First-principles data

HSEsol+SOC predicts that CHfSeZr [R3m] has a DOS within ~0.2 eV of EF of 0.076 states/eV per atom. WC predicts that HgNb3 [Pm-3n] has a DOS within ~0.2 eV of EF of 1.555 states/eV per atom. MS2 predicts that GaMgPt2 [I4/mmm] has a DOS within ~0.2 eV of EF of 0.206 states/eV per atom and a mean Fermi speed of 10.99 10⁵ m/s. MS0 predicts that NZr2 [Pnnm] has a DOS within ~0.2 eV of EF of 0.464 states/eV per atom. HSE06 predicts that Pt8Ag [I4/mmm] has a DOS within ~0.2 eV of EF of 0.800 states/eV per atom. r2SCAN+rVV10 gives AgHfInPd [F-43m] a DOS within ~0.2 eV of EF of 0.354 states/eV per atom and a mean Fermi speed of 5.799 10⁵ m/s. r2SCAN+D3(BJ)+SOC gives Heusler HfPd2Sn (under biaxial strain of +1.6% in the (001) plane, other dimensions fixed) a DOS within ~0.2 eV of EF of 0.382 states/eV per atom, a mean Fermi speed of 5.501 10⁵ m/s, a strain-induced change in total energy of 8.910 meV per atom and an average in-plane stress (tensile positive) of 4.942 GPa. r2SCAN+rVV10 gives PdCu4Sb [F-43m] (at 4 GPa) a DOS within ~0.2 eV of EF of 0.375 states/eV per atom. AM05 gives C15 TiCo2 [Fd-3m] a DOS within ~0.2 eV of EF of 1.368 states/eV per atom. r2SCAN+SOC predicts that AgAuCu4 [F-43m] (in the AuCu4In lattice) has a DOS within ~0.2 eV of EF of 0.315 states/eV per atom. r²SCAN predicts that Sc2RuIn [P4/mmm] (at 6 GPa) has a DOS within ~0.2 eV of EF of 0.312 states/eV per atom and a mean Fermi speed of 6.093 10⁵ m/s. r2SCAN-L gives Sc2Si3 [Imm2] (in the Y2Si3 lattice) a DOS within ~0.2 eV of EF of 0.404 states/eV per atom. LDA predicts that CuLaO [P4/nmm] has a DOS within ~0.2 eV of EF of 0.228 states/eV per atom. PBEsol predicts that Cu2EuSn2 [C2/m] (in the CaCu2Sn2 lattice) (remark: doubtful) has a DOS within ~0.2 eV of EF of 1.372 states/eV per atom. MS0 gives CoSc4 [I4/m] (-0.5% biaxial strain parallel to (100)) a DOS within ~0.2 eV of EF of 1.096 states/eV per atom. r²SCAN predicts that BaIrZr [P4/nmm] has a DOS within ~0.2 eV of EF of 0.923 states/eV per atom, an orientationally averaged unscreened plasma frequency of 2.834 eV, an in-plane Drude plasma frequency of 3.011 eV, a mean ρ0 × λ over crystal directions of 19.62 10⁻¹⁶ Ω m², a ρ0λ within the basal plane of 17.88 10⁻¹⁶ Ω m² and an out-of-plane (c-axis) ρλ product of 24.40 10⁻¹⁶ Ω m².